Computed values

r²SCAN gives vacancy-ordered double perovskite Rb2SnBr6 a total magnetic moment per atom of 0.00 Bohr magnetons per atom.